* Ni₂AuGe₄ (R-3m, No. 166): PBEsol + SOC plasma energy (a) 6.3 eV, plasma energy (c) 4.1 eV